Simulation summary

Si(111), with one H on each top Si atom, then modified (added HF: 3.5 per nm²), recoil ejection of F from the surface, kick along the outward normal to the F atom, which has 1 F-Si bond to the surface and lies 0.28 Å below the highest atom, 1.15 nm² cell at 0 K, one trajectory after a recoil of 4.66 eV, the departing fragment being the kicked atoms with any ligands that hung on them, less any that have broken away | r2SCAN molecular dynamics (remark: may be off, as the trajectory didn't conserve energy well) | fragment magnetic moment from atomic-sphere integration, t = 435.51 fs 0.06 μB